With CCSD(T)//ωB97X-D3(BJ), we obtain for the gas-phase dissociative ionization e⁻ + AlMe2(tBu) → AlMe2⁺ + tBu + 2 e⁻ (remark: not checked against measurements) a thermochemical threshold energy at 0 K of 9.19 eV.
With B2GP-PLYP-D3(BJ)//ωB97X-D3(BJ), we obtain for the gas-phase dissociative ionization e⁻ + Ta(NtBu)(NEtMe) → Ta(NEtMe)⁺ (rearranged) + NtBu + 2 e⁻ (remark: not checked against measurements; a ground state's spin is unsure) a thermochemical threshold energy at 0 K of 12.71 eV.
Calculations on the gas-phase ion-pair formation e⁻ + AlHFCl → AlFCl⁺ + H⁻ + e⁻ with B2GP-PLYP-D3(BJ)//ωB97X-D3(BJ) (remark: not checked against measurements) yield a thermochemical threshold energy at 0 K of 11.20 eV.
With PBE0-D3(BJ)//ωB97X-D3(BJ), we obtain for dissociative electron attachment to gas-phase TaOCl3 yielding Cl⁻ and TaOCl2 (remark: not checked against measurements) a thermochemical threshold energy at 0 K of 1.33 eV.
Calculations on the gas-phase ion-pair formation e⁻ + AlMe2(OH2) → AlMe(OH2)⁺ + CH3⁻ + e⁻ with ωB97M-V//ωB97X-D3(BJ) (remark: not checked against measurements) yield a thermochemical threshold energy at 0 K of 8.51 eV.
Calculations on the PtI3⁺ (rearranged) + I + 2e⁻ channel in the electron ionization of gas-phase PtI4 with B2GP-PLYP-D3(BJ)//ωB97X-D3(BJ) (remark: not checked against measurements; a ground state's spin is unsure) yield a thermochemical threshold energy at 0 K of 10.10 eV.
With PBE0-D3(BJ)//ωB97X-D3(BJ), we obtain for the gas-phase dissociative electron attachment e⁻ + NbF4(NHMe) → NbF4⁻ + NHMe (remark: not checked against measurements) a thermochemical threshold energy at 0 K of 1.84 eV.
Calculations on dissociative electron attachment to gas-phase GeH(CF3) yielding H⁻ and Ge(CF3) with B2GP-PLYP-D3(BJ)//ωB97X-D3(BJ) (remark: not checked against measurements) yield a thermochemical threshold energy at 0 K of 2.34 eV.
Calculations on dissociative electron attachment to gas-phase SiF2(SH) yielding F⁻ and SiF(SH) with B2GP-PLYP-D3(BJ)//ωB97X-D3(BJ) (remark: not checked against measurements) yield a thermochemical threshold energy at 0 K of 1.28 eV.
With ωB97M-V//ωB97X-D3(BJ), we obtain for the gas-phase ion-pair formation e⁻ + HfCl2(NEt2) → HfCl(NEt2)⁺ (rearranged) + Cl⁻ + e⁻ (remark: not checked against measurements) a thermochemical threshold energy at 0 K of 7.72 eV.
With ωB97M-V//ωB97X-D3(BJ), we obtain for the gas-phase DEA channel Te(SiH3) + e⁻ → Te⁻ + SiH3 (remark: not checked against measurements) a thermochemical threshold energy at 0 K of 0.78 eV.
With ωB97M-V//ωB97X-D3(BJ), we obtain for the gas-phase dissociative electron attachment e⁻ + MoCl4(NCMe) → MoCl3(NCMe)⁻ + Cl (NCMe: acetonitrile) (remark: not checked against measurements) a thermochemical threshold energy at 0 K of 1.05 eV.
Calculations on the gas-phase ion-pair formation e⁻ + MgCpBr → MgCp⁺ + Br⁻ + e⁻ with PBE0-D3(BJ)//ωB97X-D3(BJ) (remark: not checked against measurements) yield a thermochemical threshold energy at 0 K of 7.56 eV.
Calculations on the gas-phase DEA reaction TiH2F2 + e⁻ → TiH2F⁻ + F with ωB97M-V//ωB97X-D3(BJ) (remark: not checked against measurements) yield a thermochemical threshold energy at 0 K of 4.81 eV.
With ωB97M-V//ωB97X-D3(BJ), we obtain for the gas-phase dissociative ionization e⁻ + V(OMe)3 → V(OMe)2⁺ + OCH3 + 2 e⁻ (remark: not checked against measurements) a thermochemical threshold energy at 0 K of 10.42 eV.
Calculations on the gas-phase ion-pair formation e⁻ + CuCl(CO) → Cu(CO)⁺ + Cl⁻ + e⁻ with B2GP-PLYP-D3(BJ)//ωB97X-D3(BJ) (remark: not checked against measurements) yield a thermochemical threshold energy at 0 K of 8.17 eV.
With r²SCAN-D4//ωB97X-D3(BJ), we obtain for dissociative electron attachment to gas-phase CuCl(NH3) yielding Cl⁻ and Cu(NH3) (remark: not checked against measurements) a thermochemical threshold energy at 0 K of 1.44 eV.
Calculations on the gas-phase dissociative electron attachment e⁻ + MoBr4 → MoBr3⁻ + Br with PBE0-D3(BJ)//ωB97X-D3(BJ) (remark: not checked against measurements) yield a thermochemical threshold energy at 0 K of 0.26 eV.
Calculations on dissociative electron attachment to gas-phase PH2I yielding H⁻ and PHI with PBE0-D3(BJ)//ωB97X-D3(BJ) (remark: not checked against measurements) yield a thermochemical threshold energy at 0 K of 2.53 eV.
Calculations on the gas-phase dissociative electron attachment e⁻ + WO(OMe) → WO + OCH3⁻ with PBE0-D3(BJ)//ωB97X-D3(BJ) (remark: not checked against measurements; a ground state's spin is unsure) yield a thermochemical threshold energy at 0 K of 3.12 eV.
With B2GP-PLYP-D3(BJ)//ωB97X-D3(BJ), we obtain for electron-impact ion-pair formation from gas-phase SeHI giving SeI⁺ and H⁻ (remark: not checked against measurements) a thermochemical threshold energy at 0 K of 11.04 eV.
With B2GP-PLYP-D3(BJ)//ωB97X-D3(BJ), we obtain for the gas-phase dissociative ionization e⁻ + Ir(Me-amd)(cod) → Ir(Me-amd) + cod⁺ + 2 e⁻ (Me-amd: N,N'-dimethylacetamidinato, cod: 1,5-cyclooctadiene) (remark: not checked against measurements) a thermochemical threshold energy at 0 K of 13.84 eV.
With PBE0-D3(BJ)//ωB97X-D3(BJ), we obtain for the gas-phase dissociative electron attachment e⁻ + CF3CF2CH3 → CF3CF2CH2 + H⁻ (parent molecule: 1,1,1,2,2-pentafluoropropane) (remark: not checked against measurements) a thermochemical threshold energy at 0 K of 3.74 eV.
With r²SCAN-D4//ωB97X-D3(BJ), we obtain for dissociative electron attachment to gas-phase LaF3 yielding F⁻ and LaF2 (remark: not checked against measurements) a thermochemical threshold energy at 0 K of 3.33 eV.
With PBE0-D3(BJ)//ωB97X-D3(BJ), we obtain for dissociative electron attachment to gas-phase CoCl(CO)3 yielding Cl⁻ and Co(CO)3 (remark: not checked against measurements; a ground state's spin is unsure) a thermochemical threshold energy at 0 K of -0.05 eV.
Calculations on the gas-phase dissociative electron attachment e⁻ + SnH2(OMe)2 → SnH(OMe)2⁻ + H with B2GP-PLYP-D3(BJ)//ωB97X-D3(BJ) (remark: not checked against measurements) yield a thermochemical threshold energy at 0 K of 0.44 eV.
Calculations on the gas-phase DEA reaction GeF2Br2 + e⁻ → GeFBr2⁻ + F with PBE0-D3(BJ)//ωB97X-D3(BJ) (remark: not checked against measurements) yield a thermochemical threshold energy at 0 K of 1.14 eV.
With PBE0-D3(BJ)//ωB97X-D3(BJ), we obtain for the gas-phase ion-pair formation e⁻ + SnMe2Cl2 → SnMeCl2⁻ + CH3⁺ + e⁻ (remark: not checked against measurements) a thermochemical threshold energy at 0 K of 9.78 eV.
Calculations on the gas-phase dissociative ionization e⁻ + Nb(NtBu)H2 → NbH2 + NtBu⁺ (rearranged) + 2 e⁻ with r²SCAN-D4//ωB97X-D3(BJ) (remark: not checked against measurements) yield a thermochemical threshold energy at 0 K of 11.45 eV.
Calculations on the gas-phase dissociative ionization e⁻ + GeCp(OH) → Ge(OH)⁺ + Cp + 2 e⁻ with CCSD(T)//ωB97X-D3(BJ) (remark: not checked against measurements) yield a thermochemical threshold energy at 0 K of 9.71 eV.
Calculations on the gas-phase dissociative electron attachment e⁻ + ZrCl3(OEt) → ZrCl3⁻ + OEt with r²SCAN-D4//ωB97X-D3(BJ) (remark: not checked against measurements; a ground state's spin is unsure; a structure keeps a stray imaginary mode) yield a thermochemical threshold energy at 0 K of 3.54 eV.
With B2GP-PLYP-D3(BJ)//ωB97X-D3(BJ), we obtain for dissociative electron capture by gaseous ZnCl(OAc) to form the ZnCl⁻ anion and neutral OAc (remark: not checked against measurements) a thermochemical threshold energy at 0 K of 2.22 eV.